First-principles data

## SiO2/Si(111), O atom (bonded to 1 H at 0.96 Å and 1 Si at 1.62 Å with an angle of 118°; 4.5 Å into the amorphous SiO2 from the interface) in a stack
HSE06 ΔSCF results
remark: atoms' shifts narrowly missed their lab check; one small model of the interface
core-level O 1s binding-energy shift (relative to the mean line inside the amorphous SiO2): 0.42 eV

## OSG network (SiCOH) of composition Si22C22O33H66 with as many CH3 groups as silicon atoms, reaction Si-CH3 + HCl → Si-Cl + CH4 of one molecule with one Si-CH3 bond, at a typical Si–C linkage of 1.84 Å, target Si bonded to 3 O and 1 C, leaving C to 3 H and 1 Si, with Si–C–X angles of 110°, 111° and 112°
r²SCAN on r²SCAN+rVV10 geometries results
remark: not checked against measurements; the glass is a bond-switching model
energy of the molecule beside the bond before it reacts (relative to the free gas and the empty glass): -0.20 eV

## the gas-phase reaction [Al(NHtBu)3]2 → 2 Al(NHtBu)3
r²SCAN-D4//PBE0-D3(BJ) results
remark: not checked against measurements
dissociation enthalpy at 298 K: 225.5 kJ/mol

## asymmetric 26.5° grain boundary (7 -12 4)/(-13 -6 2) (Σ19) in fluorite CoSi2
PBEsol + Landauer transport results
remark: the same calculation in r2SCAN missed its lab check on pure metals' clean boundaries; a form of nearly equal energy has another resistance
specific resistance: 1.78 fΩ m²
mean electron reflection probability (incident from the (7 -12 4) grain): 59.2 %
mean electron reflection probability (incident from the (-13 -6 2) grain): 59.0 %
Landauer conductance per area: 0.3328 ×10¹⁵ S/m²

## gas-phase dissociation TiCp(OH)2 → TiCp(OH) + OH
PBE0-D3(BJ)//ωB97X-D3(BJ) results
remark: not checked against measurements
bond dissociation energy at 0 K: 4.74 eV

## Co(CO)(NO) adsorbed on Co/Si-terminated CoSi(100)
rev-vdW-DF2 results
net Bader charge on the adsorbate: -0.54 e
work function change on adsorption (one adsorbate per 1.17 nm²): 0.48 eV
highest harmonic wavenumber of the adsorbate: 1991 cm-1

## formation of P(O)(OH)2(OGa(OH)2(H2O)) and NH3 from H3PO4 and Ga(OH)2(NH2)(H2O) in water, undissociated species, c = 1 mol/L, pure H2O as implicit solvent only
ωB97M-V/C-PCM//B3LYP-D4 results
remark: checked against only a few measurements
Gibbs energy of reaction at 25 °C: -2.4 kJ/mol

## formation of RuH(SiH3)(CO)3 from Ru(CO)3 and SiH4 by gas-phase oxidative addition
CCSD(T)//ωB97X-D3(BJ) results
remark: the same calculation in ωB97M-V missed its lab check on transition metals' reaction enthalpies
reaction enthalpy at 298 K: -160.7 kJ/mol